Calculated properties

GW (G₀W₀@r²SCAN) gives Na2Sb2SeS3 in C2/m a calculated band gap of 1.6 eV.

HSE12s gives a sheet of WMoO6 (remark: doubtful) an electron affinity of 6.7 eV.

PBEsol gives α-Bi2O3 in P21/c (-1% uniaxial strain along [100]) (remark: doubtful) a mean electron mass of 1.08 m_e.

HSE06+D3 predicts that HfW2O8 (hafnium tungsten oxide) in P-3m1 has a volume of 17 Å³/atom.

HSE06 predicts that Mg3P2O8 in Cmce (-2% biaxial strain in the (001) plane) has a calculated smallest direct gap of 7.807 eV.

r²SCAN predicts that MgTi3Ir2NiIn2 in Amm2 has a density of states within about 0.2 eV of the Fermi level of 0.450 states/eV per atom, a shear modulus (Hill average) of 61.21 GPa, a Young's modulus (Hill average) of 161.7 GPa, a Poisson's ratio (Hill average) of 0.321, a longitudinal speed of sound in a polycrystal of 4.934 km/s and a transverse speed of sound in a polycrystal of 2.534 km/s.

HSE06 predicts that In7Te (indium telluride) in Fm-3m (-0.8% uniaxial deformation along [111]) has an energy relative to the unstrained cell of 0.008 meV/atom and a uniaxial stress, positive in tension of -0.175 GPa.

LDA predicts that the Sc-Zr-Co compound Sc2ZrCo3 in P4/mmm (remark: doubtful) has a lowest optical phonon at the zone centre (negative if imaginary) of 90.06 cm⁻¹.

LDA predicts that the W-Ir-Rh-Co compound W4Ir3RhCo2 in C2 has a calculated band gap of 0.0 eV.

MACE-MPA-0 (machine-learned potential) predicts that the V-Ta-Mn compound V2TaMn3 in P4/mmm has a bulk modulus of 248 GPa.

LDA+U predicts that Ca2CrO3I in P4/nmm has a mean electron mass of 0.58 m_e.

HSE06 gives CaZnCdTeO6 in R3 a calculated smallest direct gap of 3.660 eV and a median energy of the optical transitions of 11.11 eV.

r²SCAN gives Ba5SrTi4O14 in Amm2 (remark: doubtful) a hole mass (harmonic mean over directions) of 1.432 m_e.

r²SCAN predicts that SrCa3V2O8 in Amm2 has a volume of 12 Å³/atom.

PBEsol predicts that a sheet of NpSO5 has an energy of formation of -2.0 eV/atom.

r²SCAN gives Cu2GaAlSe4 (copper gallium aluminum selenide) in Fmm2 a volume of 22 Å³/atom.

r²SCAN gives Ga2In2B2AsSb5 in Pmm2 (under 3 GPa pressure) a volume of 25 Å³/atom.

mBEEF gives Fr3KBrCl3 in Amm2 an onset of strong absorption (10 per μm) of 5.972 eV, a reflectance at 589 nm of 5.351 %, a refractive index at 589 nm of 1.602, an extinction coefficient at 589 nm of 0.000, a refractive index at 193 nm of 1.926 and an extinction coefficient at 193 nm of 0.226.

r²SCAN gives Ti2Fe2Ir4CoNi3Ga4 in Fmm2 a net moment of 0.4 μB/atom.

r²SCAN+rVV10 predicts that the Co-Sn-Bi compound CoSnBi in R-3m has a density of states within about 0.2 eV of the Fermi level of 0.586 states/eV per atom.

LDA gives RhCo7 in Fm-3m a calculated band gap of 0.0 eV.

HISS predicts that the Co-Cu-Al compound Co5CuAl6 in Cmmm has a density of states within about 0.4 eV of the Fermi level of 0.244 states/eV per atom, a spin polarisation near the Fermi level of -15.73 % and a largest spin moment on one atom of 1.296 μB.

PET-MAD-S 1.6 (machine-learned potential) gives Pb2SnSSe2 in P-3m1 a bulk modulus of 51 GPa.

PBEsol predicts that RuAgPtNiAl4 in Pmmm has a density of states within about 0.2 eV of the Fermi level of 0.299 states/eV per atom, a shear modulus (Hill average) of 71.51 GPa, a Young's modulus (Hill average) of 188.8 GPa, a Poisson's ratio (Hill average) of 0.320, a longitudinal speed of sound in a polycrystal of 5.577 km/s and a transverse speed of sound in a polycrystal of 2.869 km/s.